First-principles data

SrAs2O4 in C2/m by r2SCAN+rVV10 -> As 4s orbital occupancy per atom 1.4, DOS-weighted average of E − E_VBM over occupied As 4s states -6.99 eV, As 4p orbital occupancy per atom 1.7, DOS-weighted average of E − E_VBM over occupied As 4p states -3.51 eV, O 2p orbital occupancy per atom 5.0, DOS-weighted average of E − E_VBM over occupied O 2p states -2.77 eV
Sr3CaMg2 in P4/mmm, tetragonal by r²SCAN -> Im ε_inter at ħω = 3 eV 3.8, Im ε_inter at ħω = 5 eV 1.6
Rh5Pd in P4/mmm, tetragonal by r²SCAN -> second-order elastic constant C11 462 GPa, second-order elastic constant C12 135 GPa, second-order elastic constant C13 197 GPa, second-order elastic constant C33 382 GPa, second-order elastic constant C44 158 GPa, second-order elastic constant C66 106 GPa
Tl3BiNp2S6 in C2/m, monoclinic by r2SCAN+rVV10 shifted to the HSE06 gap -> computed onset–gap separation (E_onset − E_gap) 0.45 eV, direct optical absorption onset E_onset at 10 μm⁻¹ 2.67 eV, α at 589 nm (direct transitions only) 3.1 per μm, limiting efficiency of a 0.5-micrometre-thick solar cell based on the direct absorption spectrum 18.9 %
Na3Cr2VO6 in C2/m by r2SCAN+U -> magnetic moment 0.33 μB/atom
FrKS in P4/nmm by r2SCAN+rVV10 -> average Bader charge of Fr 0.75 e, average Bader charge of K 0.76 e, average Bader charge of S -1.51 e
La3AgAl2 in P4/mmm, tetragonal by r²SCAN -> worst-axis resistivity scaling figure of merit ρ_0 × λ 26.7 ×10⁻¹⁶ Ω m²
LaGe in Cmcm by r²SCAN -> volume-normalised absorption cross-section of a small spherical particle in water over 400–700 nm 12 μm²/μm³, volume-normalised absorption cross-section of a small spherical particle in water over 700–1350 nm 6.1 μm²/μm³
CaGeS2 in P21/m by r2SCAN+rVV10 shifted to the HSE06 gap -> refractive index at 589 nm in a direction 30° from the a axis 2.99, refractive index at 589 nm at 30° to the c axis 3.14, n_b(589 nm) 3.75
CuAuGa2S4 in I-4, tetragonal by r²SCAN -> V/N 19.8 Å3/atom
KI2 in I4/mmm, tetragonal by r2SCAN+rVV10 -> V/N 43.7 Å3/atom
DyNiSn in Pnma by r²SCAN -> average atomic basin volume of dysprosium from Bader analysis 17.1 Å³, average atomic basin volume of nickel from Bader analysis 18.1 Å³, average atomic basin volume of tin from Bader analysis 25.0 Å³